First-principles data

When triclinic TaTe₂Cl₆ (P1̄, #2) is calculated with r²SCAN+rVV10, the mass density is 4.24 g/cc, the energy relative to competing phases is -1 meV per atom and the cohesive energy (E_coh) is 3.55 eV per atom. When the (107) surface of GdSi2 (I41/amd) is calculated with r2SCAN, the surface energy σ is 0.70 J/m^2. We ran r²SCAN+U+rVV10 on rhombohedral NiS₂O₆F₂ (R3̄, #148) and found that its E_f is -1.63 eV per atom. We ran r²SCAN+rVV10 on the (100) surface of monoclinic La₃Pd₄Al₇ (C2/m, #12) and found that its surface energy σ is 1.33 J/m^2. We ran r²SCAN+rVV10 on rhombohedral InSi₆Te₈ (R3̄, #148) and found that its magnetization M is 0.00 Bohr magnetons per atom. When RbLiSnO2 (C2/m) is calculated with r²SCAN+rVV10, the E_f is -1.69 eV per atom. When orthorhombic LuRhGe (Pnma, #62) is calculated with r2SCAN, the E_f is -1.04 eV per atom. When rhombohedral Cr₁₅Ta₁₆TeO₈₈ (R3m, #160) is calculated with r²SCAN+rVV10, the mass density is 5.10 g/cc, the energy relative to competing phases is 12 meV per atom and the cohesive energy (E_coh) is 6.03 eV per atom. When rhombohedral Ge₂Te₃ (R3̄, #148) is calculated with HSE06, the calculated E_g (direct) is 1.76 eV. We ran r2SCAN on the (112) surface of YMg8Cu4 (I4/mmm) and found that its surface energy σ is 1.02 J/m^2. We ran r²SCAN+rVV10 on monoclinic PbAl₂Ge₂O₈ (P2₁/c, #14) and found that its elastic shear modulus is 25 GPa and its elastic modulus is 64 GPa. We ran r²SCAN+rVV10 on trigonal MnZrI₆ (P3̄1c, #163) and found that its elastic shear modulus is 9 GPa and its elastic modulus is 23 GPa.